Computed values

According to r2SCAN + T-matrix and Boltzmann transport, a substitutional Hf impurity at the Ga site (Hf_Ga) in GaSb (q = +1, no scattering by free electrons or holes) (remark: this method missed its lab check on dopants that give free carriers; the defect's scattering is probably a little low) has a n_defect for a 10% reduction in κ_L at room temperature of 2.7e+18 cm^-3 and a n_defect for a 50% reduction in κ_L at room temperature of 5.4e+19 cm^-3. At the PBE0-D3(BJ)/SMD//B3LYP-D4 level, the cleavage of the Si–Cl bond in Si(SiH3)3–Cl (a cluster model of halogen-etched silicon) by HF in aqueous solution (associative pathway, 6 additional explicit waters, etchant concentration 1 mol/L) (remark: this method missed its lab check; the change with temperature is unreliable; rough, as its top isn't a saddle) shows a log10 of the reaction rate per bond in 1/s from the Eyring equation at 80 °C with 1 M etchant of 5.7.